First-principles data

compound	space group	system	method	remark	result
cubic Pd7La	Fm-3m	neutral interstitial La (La(i)), 32-atom supercell, Pd-rich conditions	r2SCAN+SOC	doubtful: it includes the strain energy of another functional's geometry	defect formation energy 5.49 eV
rhombohedral In3Te4	R-3m	Ge on the In site (Ge(In)) (site 1 of 2), 1/12 substitution	rVV10	-	density of states within about 0.4 eV of the Fermi energy 0.329 states/eV per atom
monoclinic Pb2La5O12	C2/m	-	HSE12	-	calculated band gap Eg 0.00 eV
NaCl-type CdS	-	Ca on the Cd site (Ca(Cd)), 1/16 substitution	PBEsol	-	substitutional energy -3.26 eV
monoclinic HfPbK2Se4	P2/m	-	HSE06	-	calculated largest energy gap near the Fermi level 1.172 eV; calculated HOMO-LUMO gap 1.172 eV
MgInSnBi	P4mm	(110) surface, 12.2 Å film	r2SCAN+SOC	doubtful: it includes the strain energy of another functional's geometry	surface energy γ 0.34 J/m^2
Au4Ag5InSn2	P3m1	neutral Au vacancy (site 1 of 4), 48-atom cell, from the pure elements	r2SCAN+rVV10	-	defect formation energy 0.86 eV
Au5Co	-	slab cut parallel to the (101) plane, film thickness ~11 Å, {331}-oriented with respect to the parent cubic axes, Ag in place of the outermost Au	HSE06	-	net spin moment 0.37 μB per atom
HfPt3Se6Te2	P3m1	-	optPBE-vdW	-	density of states within about 0.4 eV of the Fermi energy 0.298 states/eV per atom
orthorhombic AgSbS2	Pnma	(100) surface, thickness t = 12.3 Å	r2SCAN	-	electron affinity 4.84 eV
rhombohedral Bi4Ir4TeS3	R3	-	PBEsol	-	E_f -0.25 eV atom⁻¹
Nb3V2C2N3	P3m1	neutral V vacancy (next to 3 C and 3 N), 40-atom cell, from the pure elements	PBEsol	-	defect formation energy 4.50 eV
tetragonal CeTeCl	P4/nmm	(100) surface, thickness t = 6.6 Å	PBEsol	-	calculated band gap Eg 0.00 eV
orthorhombic PtNi3Nb4	Fmm2	-	PET-OMat-S (machine-learned potential)	-	E_f -0.25 eV atom⁻¹
tetragonal Rh2Ir3	I4/mmm	-	LDA	-	density of states within about 0.4 eV of the Fermi energy 1.118 states/eV per atom
hexagonal PtMnGe	P-6m2	(11-20) surface, thickness t = 8.5 Å	PBEsol	-	vacuum work function 4.70 eV
tetragonal Ru2VMg	P4/mmm	-	PET-MAD-S 1.6 (machine-learned potential)	-	E_f -0.29 eV atom⁻¹
cubic SnRu	Pm-3m	neutral Sn-site vacancy (V(Sn)), 32-atom host supercell	MS-PBEl	-	net spin magnetisation per cell 0.001 μ_B; highest spin magnetic moment among all atomic sites 0.000 μ_B
tetragonal Sn2Ta	I4/mcm	(101) surface, thickness t = 10.8 Å	PET-OMat-S (machine-learned potential)	-	surface energy γ 1.00 J/m^2
rhombohedral Al2B4N5P	R3	-	r2SCAN+D3(BJ)	-	E_f -0.89 eV atom⁻¹
monoclinic Ge7Si9	Cm	neutral Si-site vacancy (V(Si)) (site 7 of 9), 48-atom supercell, Ge-rich conditions	PET-OMat-S (machine-learned potential)	-	defect formation energy 3.45 eV
In3AlAs2Sb2	Fmm2	neutral As vacancy, 32-atom cell	PBEsol	-	calculated HOMO-LUMO gap 0.000 eV
hexagonal CuYSi	P-6m2	(11-20) surface, thickness t = 16.3 Å	TM	-	density of states within about 0.2 eV of the Fermi energy 0.570 states/eV per atom
pyrite IrO2	-	-	optB88-vdW	-	density of states within about 0.4 eV of the Fermi energy 0.627 states/eV per atom
orthorhombic Al2GaAs3	Cmc21	-	r2SCAN+D4	-	calculated largest energy gap near the Fermi level 1.665 eV; calculated HOMO-LUMO gap 1.665 eV
tetragonal ZnRh2Ir	I-4m2	(100) surface, thickness t = 5.7 Å	TM	-	vacuum work function 5.05 eV
L12 Tl3Y	-	(111) surface, thickness t = 8.1 Å	PBEsol	-	surface energy γ 0.70 J/m^2
hexagonal IrMg3Ca2	P63/mmc	(10-10) surface, thickness t = 10.2 Å	PET-OMat-S (machine-learned potential)	-	surface energy γ 0.56 J/m^2
Ni4ZnAl3	P4/mmm	(110) surface, 10.1 Å film	r2SCAN	-	mean NN distance 2.428 Å; z_max − z_min of the slab's atomic positions 8.258 Å; minimum nearest-neighbour distance 2.355 Å
tetragonal NiTiHfSi2	I-4m2	(100) surface, thickness t = 5.7 Å	r2SCAN	-	vacuum work function 4.08 eV
tetragonal RuMnCaGe2	I-4m2	-	PBEsol+DMFT	-	largest persistent d-electron local moment in the paramagnet 2.737 μ_B; instantaneous d-shell moment (maximum over sites) 3.087 μ_B
tetragonal Ga3Co2V	P4/mmm	neutral vanadium-on-Co antisite defect, 24-atom supercell, referenced to the pure elements	r2SCAN+rVV10	doubtful	defect formation energy 0.22 eV